triclinic C16N8H48BrCl3 [P1] by GGA-PBEsol → mean electron mass 1.12 electron masses
tetragonal Pt6CrV [P4/mmm] by SCAN+rVV10 → density of states within about 0.4 eV of the Fermi level 0.873 states/eV per atom, spin polarisation near the Fermi level 48.96 %, largest spin moment on one atom 3.298 μB
trigonal CoFe4 (10-11) [P-3m1], 8.4 Å thick film by MEAM (force field) → surface energy 2.33 J/m²
La3BiSe2 [P-3m1], (10-10) surface, 3.8 Å film by r²SCAN+D3(BJ)-ATM → surface energy 1.05 J/m²